Calculated properties

Compound & Symmetry & Case & Method & Result & measured \\
\hline
La2WO6 & P21/c & - & AM05 & computed largest gap near E$_F$ 3.314 eV; computed E$_{gap}$ (HOMO-LUMO) 3.314 eV & - \\
Al$_2$TaNbO$_8$ & Cm & Zn replacing Al (site 1 of 2), 1 in 8 & DD-r2SCANH & computed largest gap near E$_F$ 3.924 eV; computed E$_{gap}$ (HOMO-LUMO) 2.311 eV; net spin magnetization integrated over the cell 1 μ_B; maximum site-projected spin moment 0.525 μ_B & - \\
Hf$_2$SnGeO$_8$ & Cmm2 & - & r²SCAN & computed largest gap near E$_F$ 3.233 eV; computed E$_{gap}$ (HOMO-LUMO) 3.233 eV & - \\
CrVO4-type aluminum phosphate & - & neutral O vacancy (3-fold site), 48-atom cell & HSE & computed largest gap near E$_F$ 5.794 eV; computed E$_{gap}$ (HOMO-LUMO) 5.794 eV & undoped AlPO4 (phase not stated): optical gap 8.1 eV \\